DFT results

r²SCAN gives the (101) ordered Na₂S₀.₅Se₀.₅ surface in P4/mmm, tetragonal (7.7 Å thick layer) an ionization energy of 4.16 eV.

GGA-PBE gives the (010) ordered Zr₀.₅Ti₀.₅O₂ surface in P2₁2₁2, orthorhombic (12.8 Å thick layer) an ionization energy of 6.64 eV.

WC predicts that the (11-20) surface of Ca2F3Cl in R3m (5.9 Å film) has an ionization energy of 6.18 eV.

DFT-LDA predicts that the (11-20) surface of Si3Ge2Sn in P3m1 (6.0 Å film, hydrogen-capped) has an ionization energy of 4.84 eV.